compound, space group, system, theory, result
chalcopyrite magnesium silicon arsenide, -, -, DFT (PBEsol), ΔHf -0.3 eV per atom
YSc2N3, P-3m1, "Ge substituting for N (next to 3 Sc and 3 Y), 1 in 12", DFT (PBEsol), average DOS within approximately ±0.4 eV of the Fermi level 0.182 states/eV per atom